{"compound": "gaseous LaCp2(NH2)", "method": "PBE0-D3(BJ)", "min. d(La-C) (central atom–ligand) [Å]": 2.818, "upper end of the range of central La to ligand C distances [Å]": 2.826, "coordination bond length La-N, central atom to ligand [Å]": 2.268, "IAO atomic charge at the La center [e]": 1.20, "Q_Bader of the central La [e]": 1.96}
{"compound": "gaseous LaCp3(CO)", "method": "PBE0-D3(BJ)", "min. d(La-C) (central atom–ligand) [Å]": 2.726, "upper end of the range of central La to ligand C distances [Å]": 2.846, "IAO atomic charge at the La center [e]": 0.98, "Q_Bader of the central La [e]": 1.86}
{"compound": "gaseous LaCp2Br", "method": "PBE0-D3(BJ)", "min. d(La-C) (central atom–ligand) [Å]": 2.778, "upper end of the range of central La to ligand C distances [Å]": 2.790, "coordination bond length La-Br, central atom to ligand [Å]": 2.802, "IAO atomic charge at the La center [e]": 1.14, "Q_Bader of the central La [e]": 1.92}
{"compound": "gaseous La(iPrCp)2", "system": "name: bis(isopropylcyclopentadienyl)lanthanum", "method": "ωB97X-D3(BJ)", "length of the shortest bond between central La and ligand C [Å]": 2.757, "longest La–C distance from the central atom to a ligand [Å]": 2.771, "iPrCp-La-iPrCp angle [degrees]": 133}
{"compound": "gaseous La(iPrCp)3⁺", "system": "doublet, rearranged, cation of: tris(isopropylcyclopentadienyl)lanthanum", "method": "ωB97X-D3(BJ)", "minimum internuclear distance r_min(La–C) [Å]": 2.717}
{"compound": "gaseous LaCp2(NiPr2)", "method": "PBE0-D3(BJ)", "min. d(La-C) (central atom–ligand) [Å]": 2.820, "upper end of the range of central La to ligand C distances [Å]": 2.843, "coordination bond length La-N, central atom to ligand [Å]": 2.293, "IAO atomic charge at the La center [e]": 1.12, "Q_Bader of the central La [e]": 1.94}